In2AgY in I4/mmm, No. 139 by r2SCAN → resistivity–mean free path product 18.8 10⁻¹⁶ Ω m², ρ × λ (best axis) 15.8 10⁻¹⁶ Ω m², ρλ along the worst axis 30.8 10⁻¹⁶ Ω m², transport spin polarization (negative if minority spins dominate) 0.00 %
NiAs-type ScTe by PBEsol → resistivity–mean free path product 17.6 10⁻¹⁶ Ω m², ρ × λ (best axis) 13.2 10⁻¹⁶ Ω m², ρλ along the worst axis 21.2 10⁻¹⁶ Ω m², transport spin polarization (negative if minority spins dominate) 0.00 %
SnHf3N in Cmcm, No. 63 by r2SCAN → resistivity–mean free path product 18.2 10⁻¹⁶ Ω m², ρ × λ (best axis) 10.0 10⁻¹⁶ Ω m², ρλ along the worst axis 37.5 10⁻¹⁶ Ω m², transport spin polarization (negative if minority spins dominate) 0.00 %
Nb2HfP in I-4, No. 82 by r2SCAN → resistivity–mean free path product 29.2 10⁻¹⁶ Ω m², ρ × λ (best axis) 28.5 10⁻¹⁶ Ω m², ρλ along the worst axis 30.6 10⁻¹⁶ Ω m², transport spin polarization (negative if minority spins dominate) 0.00 %
Hf3O in R-3c by r2SCAN → resistivity–mean free path product 38.4 10⁻¹⁶ Ω m², ρ × λ (best axis) 23.3 10⁻¹⁶ Ω m², ρλ along the worst axis 57.0 10⁻¹⁶ Ω m², transport spin polarization (negative if minority spins dominate) 0.00 %
GaFe3Ge2 in P6/mmm, No. 191 by r2SCAN → resistivity–mean free path product 30.1 10⁻¹⁶ Ω m², ρ × λ (best axis) 27.2 10⁻¹⁶ Ω m², ρλ along the worst axis 31.8 10⁻¹⁶ Ω m², transport spin polarization (negative if minority spins dominate) 0.00 %
Sr3Ni7N4 in Immm by PBEsol → resistivity–mean free path product 24.4 10⁻¹⁶ Ω m², ρ × λ (best axis) 11.3 10⁻¹⁶ Ω m², ρλ along the worst axis 331.8 10⁻¹⁶ Ω m², transport spin polarization (negative if minority spins dominate) -9 %
Pb3CuY5 in P63/mcm, No. 193 by r2SCAN → resistivity–mean free path product 31.9 10⁻¹⁶ Ω m², ρ × λ (best axis) 17.5 10⁻¹⁶ Ω m², ρλ along the worst axis 54.1 10⁻¹⁶ Ω m², transport spin polarization (negative if minority spins dominate) 0.00 %